{"compound": "Al(CH3CH(CH2)CH3)3Br adsorbed on Al-terminated γ-TiAl(110)", "method": "rev-vdW-DF2", "shortest bond from adsorbate Br to surface Al [Å]": 2.50, "Al-Br bond length within the adsorbate [Å]": 2.61, "longest Al-C bond length within the adsorbate [Å]": 2.04, "longest C-C bond length within the adsorbate [Å]": 1.54}